Calculated properties

compound & method & remark & result \\
\hline
single Sn adatom at a type-A step edge (square microfacet) of Ir(111) & transition-state theory on RPBE with r2SCAN+rVV10's prefactor & the same calculation in r2SCAN+rVV10 missed its lab check on barriers & rate per path of descending the step by a hop (25 °C) 1.7e+10 s⁻¹; rate per path of descending the step by a hop (100 °C) 4.1e+10 s⁻¹ \\
a single Fe adatom at a close-packed step of Mo(110) & transition-state theory on RPBE with r2SCAN+rVV10's prefactor & the same calculation in r2SCAN+rVV10 missed its lab check on barriers & rate per path of descending the step by a hop (25 °C) 0.012 s⁻¹; rate per path of descending the step by a hop (100 °C) 9.4 s⁻¹; rate per path of descending the step by a hop (250 °C) 19000 s⁻¹; rate per path of descending the step by a hop (400 °C) 1.3e+06 s⁻¹ \\
lone Mg adatom on stepped Al(111) at the B step (triangular microfacet) & transition-state theory on PBEsol with r2SCAN+rVV10's prefactor & the same calculation in r2SCAN+rVV10 missed its lab check on barriers & rate per path of descending the step by a hop (25 °C) 2.9e+09 s⁻¹; rate per path of descending the step by a hop (100 °C) 1.1e+10 s⁻¹; rate per path of descending the step by a hop (250 °C) 4.6e+10 s⁻¹ \\
single Al adatom at a type-A step edge (square microfacet) of Pd(111) & transition-state theory on RPBE with PBEsol's prefactor & the same calculation in r2SCAN+rVV10 missed its lab check on barriers; the adatom is metastable, as it's lower once it enters or rearranges the surface; the slab's magnetism may be an artefact & rate per path of descending the step by a hop (25 °C) 2500 s⁻¹; rate per path of descending the step by a hop (100 °C) 180000 s⁻¹; rate per path of descending the step by a hop (250 °C) 2.5e+07 s⁻¹; rate per path of descending the step by a hop (400 °C) 3.7e+08 s⁻¹ \\
Zn monomer at a close-packed step on Au(100) & transition-state theory on PBEsol with r2SCAN+rVV10's prefactor & the same calculation in r2SCAN+rVV10 missed its lab check on barriers & rate per path of descending the step by a hop (25 °C) 0.42 s⁻¹; rate per path of descending the step by a hop (100 °C) 190 s⁻¹; rate per path of descending the step by a hop (250 °C) 190000 s⁻¹; rate per path of descending the step by a hop (400 °C) 9.2e+06 s⁻¹ \\
a single Mg adatom at an A step (with a square microfacet) of Zn(0001) & transition-state theory on RPBE with r2SCAN+rVV10's prefactor & the same calculation in r2SCAN+rVV10 missed its lab check on barriers; only a scale, as the barrier is under 3 kT & rate per path of descending the step by a hop (25 °C) 4.4e+11 s⁻¹; rate per path of descending the step by a hop (100 °C) 5.6e+11 s⁻¹; rate per path of descending the step by a hop (250 °C) 7.3e+11 s⁻¹; rate per path of descending the step by a hop (400 °C) 8.5e+11 s⁻¹ \\
Ru monomer at a close-packed step on Ni(100) & transition-state theory on RPBE & the same calculation in r2SCAN+rVV10 missed its lab check on barriers; the adatom is metastable, as it's lower once it enters or rearranges the surface & rate per path of descending the step by a hop (25 °C) 1.4e-09 s⁻¹; rate per path of descending the step by a hop (100 °C) 2.7e-05 s⁻¹; rate per path of descending the step by a hop (250 °C) 2.1 s⁻¹; rate per path of descending the step by a hop (400 °C) 1100 s⁻¹ \\
single Pd adatom at a type-A step edge (square microfacet) of Ag(111) & transition-state theory on RPBE with r2SCAN+rVV10's prefactor & the same calculation in r2SCAN+rVV10 missed its lab check on barriers & rate per path of descending the step by a hop (25 °C) 120 s⁻¹; rate per path of descending the step by a hop (100 °C) 13000 s⁻¹; rate per path of descending the step by a hop (250 °C) 2.7e+06 s⁻¹; rate per path of descending the step by a hop (400 °C) 5.2e+07 s⁻¹ \\